formula; system; functional; remark; migration barrier into a neighboring Hf vacancy [eV]
substitutional Ga on the Hf site in amorphous Hf41Si11N48; site average; r2SCAN meta-GGA; "not checked against measurements; a learned potential made the glass; some hops end in hardly any well; sites were chosen for an easy hop of the host's atom"; 0.56